compound; functional; shortest Cu-Al distance (adsorbate Cu, surface Al) [Å]; shortest bond between an Cu atom of the adsorbate and an Cu atom of the surface [Å]; shortest C-Al distance (adsorbate C, surface Al) [Å]; adsorbate Cu–P bond length [Å]; largest C-P bond length inside the adsorbate [Å]; longest carbon-carbon bond length in the adsorbate [Å]
Cu(P(CH3)3)Cp adsorbed on Al/Cu-terminated η2-CuAl(001) (axes b < c < a); rev-vdW-DF2; 2.46; 2.61; 2.21; 2.32; 1.84; 1.46